First-principles data

Al₃As₇Ga₄ (space group R3), neutral gallium vacancy (V_Ga) (site 1 of 2), 56-site supercell, all Δμ = 0 relative to the elemental phases by LDA (remark: doubtful: it includes the strain energy of another functional's geometry) → formation energy 3.73 eV
Mg2In4Ga (space group P1), Si substituting for In (site 8 of 8), 1 in 16 by r²SCAN → lattice constant a 6.349 Å, lattice constant b 7.159 Å, lattice constant c 7.646 Å, mean distance from the doped site to its 12 nearest neighbours 3.136 Å, change in volume per atom -1.442 %
Nb6FeSn2 (space group P31m), neutral Nb vacancy (13-fold site), 27-atom cell, from the pure elements by GGA-PBEsol → formation energy 2.01 eV
AgAuCuIn₃ (space group C2/m), neutral gold-on-silver antisite (Au_Ag), 36-site supercell, all Δμ = 0 relative to the elemental phases by PET-OMAD-S (machine-learned potential) → formation energy -0.30 eV
Hf6Re2WPt3 (space group Cmmm) by BEEF-vdW → formation energy -0.68 eV/atom
ordered Ge₁.₅Si₁.₅C₂ (space group C2), antimony dopant on a silicon site (Sb_Si) (site 3 of 3), site fraction 1/15 by r2SCAN+SOC → density of states within about 0.4 eV of the Fermi level 0.106 states/eV per atom
BiPd₉Sn₂ (space group P4/mmm), aluminum dopant on a tin site (Al_Sn), site fraction 1/4 by r²SCAN (remark: doubtful: the average over energy may be far from the value at the Fermi level itself, and can even change the other way) → density of states within about 0.4 eV of the Fermi level 0.275 states/eV per atom
ClHfS₂Tl (space group P2₁/m), (001) surface plane, t_film = 8.4 Å by LDA → ionization energy 6.26 eV
As₂BaPt₂ (space group I4/mmm) by mBEEF → density of states within about 0.4 eV of the Fermi level 0.442 states/eV per atom
LiBrF4 (space group I-4), neutral Br interstitial, 48-atom cell, from the pure elements by HSE06 (remark: doubtful: it includes the strain energy of another functional's geometry) → formation energy 2.73 eV
AgRhTi₄, (110) film, around 8 angstroms thick, outermost rhodium swapped out for copper by HSE06 → density of states within about 0.2 eV of the Fermi level 0.432 states/eV per atom, spin polarisation near the Fermi level -4.37 %, largest spin moment on one atom 1.205 μB
Zr2Si (space group P-62m), (10-10) surface, 12.7 Å film by r2SCAN+SOC → density of states within about 0.2 eV of the Fermi level 0.823 states/eV per atom
Au (gold) (space group C2/m), (100) surface plane, t_film = 8.9 Å by LDA → density of states within about 0.4 eV of the Fermi level 0.286 states/eV per atom
ordered PtSSe₀.₇₅Te₀.₂₅ (space group Pm), antimony dopant on a sulfur site (Sb_S) (site 3 of 4), site fraction 1/8 by LDA (remark: doubtful: it includes the strain energy of another functional's geometry) → substitution energy 0.55 eV
Cu₄Si (space group I4/m), (110) surface plane, t_film = 7.9 Å by LDA → surface energy 2.48 J/m2
OSc₄ (space group Pm3̄m), hafnium dopant on a scandium site (Hf_Sc) (12-fold site), site fraction 1/32 by r²SCAN → substitution energy -0.02 eV